Formula, Symmetry, System, experiment, Method, Remark, Result
tetragonal WBa2O4, I4/mmm, -, -, r2SCAN, -, "spectral width of the transparent region above the lowest plasmon frequency 0.11 eV; CIE 1976 a,b chroma 28; perceptual lightness L* 48; a* value 15; CIE b* 24; plasma energy (minimum over polarisation directions) 0.43 eV"
rhombohedral W2BaCs2O8, R-3m, (01-15) surface, -, r2SCAN, -, surface energy per unit area 0.29 J/m^2
hexagonal Cu2Ca, P63/mmc, -, -, "r²SCAN, from the optical spectrum", -, Drude plasma frequency 4.13 eV
monoclinic Y2SrTe4, P2/m, -, -, HSE06, -, computed energy band gap 1.33 eV
CaHf2N3, P-3m1, -, -, r2SCAN, -, cell volume per atom 12.4 Å^3/atom
triclinic ordered Ta0.5Nb0.5OI2, P1, -, -, r²SCAN+D4, -, E_form -1.48 eV atom⁻¹
monoclinic ThGa4SrN6, Cm, -, -, "PBEsol, of the electrons alone, at long wavelengths", -, n 2.583; birefringence Δn 0.058
hexagonal Al3HfC3, P63/mmc, -, -, r2SCAN, -, elastic shear modulus 156 GPa; Young's modulus 371 GPa
monoclinic WPt2O4, C2/c, -, -, r2SCAN, -, density 12.14 g/cm3; energy relative to competing phases 64 meV per atom; E_coh 5.79 eV atom⁻¹; DOS at the Fermi level 0.14 per eV per atom
cubic silicon carbide, F-43m, "temperature: 300, grain: 20", "thermal conductivity 490 W/(m K) (β (3C), single crystal, 300 K)", "Boltzmann equation in PET-MAD, on a structure that the potential relaxed and DFT didn't", -, orientationally averaged κph at T = 300 K from the BTE with MLIP force constants 483.95 W m-1 K-1; phonon thermal conductivity in the direction of highest conductivity at 300 K from Boltzmann transport calculations with an ML potential 483.95 W m-1 K-1; lowest directional lattice thermal conductivity at 300 K from the Boltzmann transport equation with a machine-learning interatomic potential 483.95 W m-1 K-1; MLIP-based Boltzmann-transport lattice thermal conductivity anisotropy (highest/lowest direction) at 300 K 1.00; direction-averaged LTC in the isotopically pure limit at 300 K (MLP-based phonon BTE) 548.33 W m-1 K-1; average phonon linewidth as a percentage of frequency at 300 K from a BTE calculation with a machine learning potential (MLP) 0.16 %
triclinic ordered K1.5Na1.5Ni2O4, P1, -, -, r²SCAN+U, -, cell volume per atom 15.1 Å^3/atom
Na2AgSb, Cmcm, "temperature: 300, mass of: Ag, mass: 197.0", -, "Boltzmann equation in r²SCAN+rVV10, with Ag's mass set to 197", -, "relative coherence contribution to the lattice thermal conductivity at 300 K (BTE, r2SCAN, one element's mass changed) 8.11 %; four-phonon contribution to the total scattering rate of heat-carrying phonons at 300 K with one element's mass modified (BTE, r2SCAN) 14.4 %; mean free path Λ50 at which the normalized cumulative κ_lat reaches 0.5 (r²SCAN BTE, one element's mass modified, T = 300 K) 21.5 nm; κL along a at 300 K (BTE, r2SCAN, one element's mass modified) 1.09 W m-1 K-1; b-axis lattice thermal conductivity at 300 K (BTE, r2SCAN) with the atomic mass of one element changed 1.07 W m-1 K-1; κL along c at 300 K (r2SCAN BTE, mass of one atomic species changed) 1.63 W m-1 K-1"
hexagonal LaSbSiO6, P-6c2, -, -, r2SCAN, -, orientationally averaged coefficient of linear thermal expansion αL at 300 K from fully quasiharmonic r²SCAN calculations 4.2 ×10⁻⁶ K⁻¹; r²SCAN fraction of the positive part of CTE(300 K) compensated by modes with γi < 0 3 %; r2SCAN lattice thermal conductivity to linear CTE ratio κL/α at 300 K 3.06 MW/m
trigonal Be3AuPd2, P-3m1, -, -, r2SCAN, -, magnetic moment 0.00 μ_B/atom
triclinic Si3PON5, P1, -, -, "r²SCAN, Reuss's bound at 300 K", -, "BR (300 K, r2SCAN) 140.1 GPa"
tetragonal TiBiY4Te4, I4/m, -, -, r2SCAN, -, elastic shear modulus 28 GPa; Young's modulus 74 GPa
orthorhombic ZnGe2O5, Pmma, -, -, HSE06, -, computed energy band gap 3.47 eV
orthorhombic Bi2InK2Rb, Ibam, -, -, r²SCAN+rVV10, -, density 4.46 g/cm3; energy relative to competing phases 27 meV per atom; E_coh 2.20 eV atom⁻¹
cubic Gd2Te2O7, Fd-3m, (100) surface, -, r2SCAN, perhaps lowered by a distortion, surface energy per unit area 0.19 J/m^2
tetragonal AgTcSc2, P4/mmm, spin-orbit: if heavy, -, "phonons alone in r²SCAN, at 300 K", -, "resistivity due to phonon scattering at 300 K, calculated with the r2SCAN functional and any correction for spin-orbit interaction 16.47 uOhm cm; electron MFP at 300 K (r²SCAN, incl. SOC correction if any) 10.0 nm"
TaAs, P-6m2, -, -, "r²SCAN+rVV10, from the optical spectrum", -, Drude plasma frequency 1.92 eV
rhombohedral ordered Mg0.5Zn0.5S, R3m, "bands: hse06, direction: fastest, kelvin: 300, field: 100, length: 50", -, ensemble Monte Carlo (on r²SCAN's valleys corrected by HSE06), -, maximum electron drift velocity 1.90 10⁷ cm/s; field required for 90% of maximum electron velocity 82 kV/cm; electric field at peak electron drift velocity 110 kV/cm; electron velocity roll-off from the peak field Ep to 2E_p 28 %; electron drift velocity vd at E = 100 kV/cm 1.88 10⁷ cm/s; electron ⟨E⟩ at 100 kV/cm 0.247 eV
Te2Se, P21212, (011) surface, -, r2SCAN, -, surface energy per unit area 0.08 J/m^2
orthorhombic Y3As2Se, Immm, -, -, r²SCAN+rVV10, -, cell volume per atom 24.2 Å^3/atom